DFT results

According to r2SCAN, Cd2Zn4S2Te3Se [#5] has a mean atomic volume of 24 A^3/atom. At the PBEsol level, Sn2Si3Ge [#4] shows a mean atomic volume of 22 A^3/atom. At the r2SCAN level, K2B4BiPO12 [P-1] shows a mean atomic volume of 12 A^3/atom. At the MACE-MPA-0+D3(BJ) (machine-learned potential) level, BaBi2O4 [#12] shows a mean atomic volume of 20 A^3/atom.